{"compound": "Fm-3m TbAs(100) on P-4m2 InGaAs2(001) [zincblende (100)]", "method": "r2SCAN+rVV10", "shortest distance across [Å]": 3.00, "interface dipole [eV]": -0.53}
{"compound": "Pnnm NiSb2(110)/F-43m VFeSb(110) interface", "method": "r2SCAN+rVV10", "shortest distance across [Å]": 2.49, "interface dipole [eV]": 0.61}
{"compound": "Pm-3m FeNi3(110)/P6_3mc AlN(11-20) interface", "method": "r2SCAN+rVV10", "shortest distance across [Å]": 1.97, "interface dipole [eV]": 0.04}
{"compound": "Fddd TiSi2(001) on I-4 InPS4(100)", "method": "r2SCAN+rVV10", "shortest distance across [Å]": 2.21, "interface dipole [eV]": -1.89}
{"compound": "Fm-3m ThP(100)/P4/nmm BaHBr(001) interface", "method": "r2SCAN+rVV10", "shortest distance across [Å]": 3.41, "interface dipole [eV]": -0.04}
{"compound": "F-43m InAs(100)/I-42d ZnSnSb2(100) interface, coincidence cell 3", "method": "r2SCAN+rVV10", "shortest distance across [Å]": 2.50}
{"compound": "I4/mcm TiSb2(110)/P6_3mc MgTe(10-10) interface", "method": "r2SCAN+rVV10", "shortest distance across [Å]": 2.90, "interface dipole [eV]": 0.16}
{"compound": "I4/mmm WSi2(110) on P21/c BaO2H2(10-1)", "method": "r2SCAN+rVV10", "shortest distance across [Å]": 2.13, "interface dipole [eV]": 2.25}
{"compound": "Pm-3m TiIr3(100)/F-43m LiAlGe(100) interface", "method": "r2SCAN+rVV10", "shortest distance across [Å]": 2.48, "interface dipole [eV]": 1.07}
{"compound": "Pm-3m LaZn(100)/Fm-3m SnF3(100) interface", "method": "r2SCAN+rVV10", "shortest distance across [Å]": 2.29, "interface dipole [eV]": -1.58}
{"compound": "Pm-3m Cu3Au(110) on R-3c LaAlO3(11-20)", "method": "r2SCAN+rVV10", "shortest distance across [Å]": 1.86, "interface dipole [eV]": 0.49}
{"compound": "Pnma NiSi(001)/Pbcn BiVO4(010) interface", "method": "r2SCAN+rVV10", "shortest distance across [Å]": 1.68, "interface dipole [eV]": -0.62}
{"compound": "C2/m Hf2Te(001) on R-3m Sb2Te3(0001)", "method": "r2SCAN+rVV10", "shortest distance across [Å]": 2.90, "interface dipole [eV]": -0.86}
{"compound": "Fm-3m TaN(100)/I-42d AgInTe2(001) interface", "method": "r2SCAN+rVV10", "shortest distance across [Å]": 2.79, "interface dipole [eV]": -2.29}
{"compound": "P4_2/mnm V8N(100)/C2/m Ga2O3(100) interface", "method": "r2SCAN+rVV10", "shortest distance across [Å]": 1.85, "interface dipole [eV]": 0.55}
{"compound": "Pnnm NiSb2(110)/C2/c Bi2Se3O10(100) interface", "method": "r2SCAN+rVV10", "shortest distance across [Å]": 1.93, "interface dipole [eV]": -1.59}
{"compound": "Im-3m Nb(110)/P-42_1m BaTe3(100) interface", "method": "r2SCAN+rVV10", "shortest distance across [Å]": 2.73, "interface dipole [eV]": -0.69}
{"compound": "I-43d Cu15Si4(110) on Pm-3m ScF3(110)", "method": "r2SCAN+rVV10", "shortest distance across [Å]": 1.95, "interface dipole [eV]": -1.88}
{"compound": "C2/m TiO(001)/R-3c Al6Ge5(11-20) interface", "method": "r2SCAN+rVV10", "shortest distance across [Å]": 1.83, "interface dipole [eV]": -1.57}
{"compound": "Im-3m W(111)/Fdd2 Sr3As4(010) interface", "method": "r2SCAN+rVV10", "shortest distance across [Å]": 2.53, "interface dipole [eV]": 1.09}
{"compound": "P4/mmm TiAl(001)/F-43m GaSb(100) interface", "method": "r2SCAN+rVV10", "shortest distance across [Å]": 2.67, "interface dipole [eV]": 0.59}
{"compound": "P6_3/mmc Ta4AlC3(0001)/I-42d CuInSe2(110) interface", "method": "r2SCAN+rVV10", "shortest distance across [Å]": 2.60, "interface dipole [eV]": 0.17}
{"compound": "Fm-3m NiSi2(110)/P2_1/c ZnAs2(100) interface", "method": "r2SCAN+rVV10", "shortest distance across [Å]": 2.33, "interface dipole [eV]": 0.42}
{"compound": "P4/mmm FeNi(001) on I41/a SrWO4(001)", "method": "r2SCAN+rVV10", "shortest distance across [Å]": 1.93, "interface dipole [eV]": 0.59}
{"compound": "Pnma Nb2C(100) on P-3m1 AgScSe2(10-12)", "method": "r2SCAN+rVV10", "shortest distance across [Å]": 2.42, "interface dipole [eV]": -1.00}
{"compound": "Im-3m Cr(100)/P4_2/mnm MnO2(100) interface", "method": "r2SCAN+rVV10", "shortest distance across [Å]": 1.91, "interface dipole [eV]": -3.03}
{"compound": "Fm-3m TiN(100)/P6_3/mmc CaIn2P2(0001) interface", "method": "r2SCAN+rVV10", "shortest distance across [Å]": 2.36, "interface dipole [eV]": -1.71}
{"compound": "Pm-3m PrHg(110)/P-1 HfZrO4(001) [baddeleyite (001)] interface", "method": "r2SCAN+rVV10", "shortest distance across [Å]": 2.33, "interface dipole [eV]": -0.31}
{"compound": "P6_3/mmc NbSe2(0001)/Pnma Ca2GeO4(101) interface", "method": "r2SCAN+rVV10", "shortest distance across [Å]": 2.96, "interface dipole [eV]": 1.29}
{"compound": "Ccce AuSn4(001)/Pnma LaBO3(011) interface", "method": "r2SCAN+rVV10", "shortest distance across [Å]": 2.17, "interface dipole [eV]": 1.18}
{"compound": "P6/mmm YGa2(10-11)/P31c Si3N4(10-10) interface", "method": "r2SCAN+rVV10", "shortest distance across [Å]": 1.87, "interface dipole [eV]": -0.26}
{"compound": "P6_3/mcm Hf5Si3(0001)/P-3m1 CaZn2P2(0001) interface", "method": "r2SCAN+rVV10", "shortest distance across [Å]": 2.50, "interface dipole [eV]": -0.66}